First-principles data

1. isolated Sn adatom at the B-type step (triangular microfacet) on Ti(0001): transition-state theory on PBEsol (remark: the same calculation in r2SCAN+rVV10 missed its lab check on barriers; the adatom is metastable, as it's lower once it enters or rearranges the surface; only a scale, as the barrier is under 3 kT) jump rate per path parallel to the step at its foot, 100 °C 9.5e+10 s⁻¹, jump rate per path parallel to the step at its foot, 250 °C 2.2e+11 s⁻¹, jump rate per path parallel to the step at its foot, 400 °C 3.5e+11 s⁻¹